Simulation summary

formula; case; theory; remark; TS bond length of the reacting C–H pair [Å]; TS bond length of the reacting H–Ru pair [Å]; TS bond length of the reacting C–Ru pair [Å]
clean (0001) surface of ruthenium; "reaction Hf(NMe2)4 → C8H23HfN4* + H* (by C-H scission; Hf(NMe2)4 = tetrakis(dimethylamido)hafnium) at a full inhibitor layer of (dimethylamino)dimethyl(octyl)silane (bound by SiMe2(nOct)(NMe2) → SiC12H28N* + ½ H2; 1.9 per nm²), less one molecule per cell,, surface cell area 1.57 nm²"; r2SCAN+rVV10; "an unconfirmed saddle; the inhibitors move aside, over an unknown barrier; the reference layer relaxed to a lower form"; 1.64; 1.75; 2.47